CdZn2SSe2 (space group Imm2) was studied in LAK, where its calculated electronic band gap equals 2.12 eV.